According to r2SCAN meta-GGA, orthorhombic Cu₂ZrGeO₆ (Ibca, No. 73) has a density of 5.91 g/cm³, an energy above competing phases of 135 meV/atom and a cohesive energy of 5.29 eV/atom.

At the r²SCAN+rVV10 level, tetragonal Ta₂VBi (P4/nmm, No. 129) shows a density of 12.35 g/cm³, an energy above competing phases of 105 meV/atom, a cohesive energy of 5.99 eV/atom and a states at Fermi level of 0.92 per eV per atom.

At the DFT-LDA level, orthorhombic VPtSi (Pnma, No. 62) shows a density of 11.21 g/cm³, an energy above competing phases of 14 meV/atom and a states at Fermi level of 0.47 per eV per atom.

According to r2SCAN meta-GGA, triclinic BaMo₂O₇ (P1̄, No. 2) has a density of 4.95 g/cm³, an energy above competing phases of 18 meV/atom and a cohesive energy of 5.78 eV/atom.